First-principles data

At the r²SCAN+rVV10 level, BBi (P21/m) shows a volumetric mass density of 8.88 g/cm^3, an E_hull (compound itself excluded from the hull) of 87 meV/atom, a cohesive energy of the solid of 4.34 eV/atom and an electronic DOS g(E_F) of 0.27 per eV per atom.
According to r²SCAN, Cd6BeCoCr16S32 (P3m1) has an incompressibility of 88 GPa.
At the r²SCAN level, Ag2HfSiO5 (Pnma) shows a volumetric mass density of 7.33 g/cm^3, an E_hull (compound itself excluded from the hull) of 43 meV/atom and a cohesive energy of the solid of 5.75 eV/atom.
According to r²SCAN+U, Mo3O5 (Pmmm) has a largest local moment of 1.78 μ_B, a magnetisation μ_0M of 0.00 T, a magnitude of the spin polarization at the Fermi level of 0.00 % and a magnetic energy difference ΔE = E_other − E_FM (lowest-energy other order) of -252 meV per magnetic atom.
At the r²SCAN level, a (-111) slab of Ag3Mn(NO3)F6 (P1) (remark: may be polar) shows a surface energy of 0.37 J m-2.
According to r²SCAN, the (211) surface of Ti5NbNi4 (P4/m) (no spin) has a surface energy of 2.02 J m-2.
According to PET-MAD, harmonic, on a structure that the potential relaxed and DFT didn't, Ba2MoN2 (Pnma) has a wavenumber of the lowest-lying q = 0 optical phonon computed with an ML potential (negative for an unstable mode) of 49 cm-1, a ML-potential frequency of the top Gamma-point phonon excluding the LO shift of 753 cm-1, a lowest cell-doubling zone-boundary phonon frequency (MLIP, imaginary modes shown as negative) of 25 cm-1, a largest imaginary phonon frequency from a machine-learning potential (given as negative, 0 if none) of 0 cm-1, a phonon ω_max (MLIP) of 753 cm-1 and an average vibrational frequency calculated with a machine-learned force field of 222 cm-1.
At the r²SCAN+rVV10 level, Sc2S5 (C2/c) shows a formation energy from the elements of -1.52 eV/atom.
According to r²SCAN+rVV10, PtSnO4(CO2) (P63mc) has a net magnetic moment μ of 0.00 Bohr magnetons per atom.
At the r²SCAN+rVV10 level, ScMoSbO6 (P21) shows a volumetric mass density of 5.76 g/cm^3, an E_hull (compound itself excluded from the hull) of 4 meV/atom, a cohesive energy of the solid of 5.81 eV/atom and an electronic DOS g(E_F) of 0.07 per eV per atom.
At the r²SCAN+rVV10 level, Cu2Se3 (Cmc21) shows a theoretical E_g of 0.00 eV.
At the r²SCAN level, Ca3MoO5 (P21/c) shows a theoretical E_g^dir of 0.54 eV.